Compound; Symmetry; Method; Result
Sc2Zr4Sn3N3; #15; r2SCAN; formation energy -1.3 eV/atom
Ag2GeTe2S; #36; r2SCAN+rVV10 shifted to the HSE06 gap; "calculated onset above band gap 0.33 eV; onset of direct absorption at 10 per μm 1.38 eV; direct absorption at 589 nm 20 per μm; efficiency of an ideal solar cell 0.5 μm thick by direct absorption 18.1 %"
Cs3LiPu2Br9; #164; r2SCAN+rVV10; volume 36 Å³/atom
LaIr2SnSb; #129; r2SCAN; "field gradient Vzz (Sb) -12.1 ×10²¹ V/m²; field gradient's asymmetry (Sb) 0.00; quadrupole coupling size (Sb) 159 MHz; highest NQR line (Sb) 47.6 MHz"